We ran LAK ΔSCF on r²SCAN geometries on an O atom (neighbours Zn at 1.95 Å (which has 4 O), Zn at 1.97 Å (4 O), Zn at 1.99 Å (4 O), Zn at 2.01 Å (4 O); 2.16 Å from the defect) at an O vacancy (charge +2; the missing O was bonded to 4 Zn; nearest metals Zn at 2.1 Å, Zn at 2.4 Å, Zn at 2.5 Å, Zn at 2.5 Å and Zn at 3.0 Å) in amorphous Ga-Zn oxide (Ga:Zn = 1:5) (remark: not checked against measurements; a learned potential made the glass; without the cell's charged background, about 0.2 eV higher per unit of positive charge) and found that its O 1s BE shift vs. mean O BE of the defect-free film is 0.32 eV.

We ran r²SCAN ΔSCF on r²SCAN+rVV10 geometries on an O atom (in C5HF6O2; bonded to C, and to Cu of the surface; one of 2 alike) of reacted hexafluoroacetylacetone (enol) (split into C5HF6O2 (on Cu) and H (on O)) on clean Cu2O(111) (surface coverage 0.81 nm⁻²) (remark: not checked against measurements; another termination may be more stable; the surface is metastable, as it has a lower form; includes a rearrangement of the slab; other products may be lower; less sure, as electrons probably drifted into a level that the hole pulls down) and found that its core-level O 1s binding-energy shift relative to O bonded to C in gaseous Hhfac is -1.55 eV and its final-state effect on the O 1s binding-energy shift with respect to O bonded to C in gaseous hexafluoroacetylacetone is -2.08 eV.

When an O atom (bonded to 2 Si at 1.63 Å with an angle of 129°; 2.8 Å from the defect's centre; 2.1 Å into the amorphous SiO2 from the interface) at an O dangling bond (backed by one Si) with added OH (charge 0; 3.0 Å into the amorphous SiO2 from the interface) in a stack of SiO2/Si(001) interface is calculated with r²SCAN ΔSCF on HSE06 geometries (remark: atoms' shifts narrowly missed their lab check; one small model of the interface), the O 1s binding energy shift relative to the average inside the defect-free amorphous SiO2 is -0.50 eV.

When an O atom (bonded to 3 Hf at 2.07 to 2.23 Å; 0.0 Å from the defect's centre; 1.6 Å into the amorphous HfO2 from the interface) at an O dangling bond (backed by three Hf) (charge -1; 1.6 Å into the amorphous HfO2 from the interface) in a stack of amorphous HfO2 on monolayer WS2 is calculated with HSE06 ΔSCF on HSE06+D3(BJ) geometries (remark: atoms' shifts narrowly missed their lab check; one small model of the interface), the O 1s binding energy shift with respect to the same atom without the defect is -2.46 eV.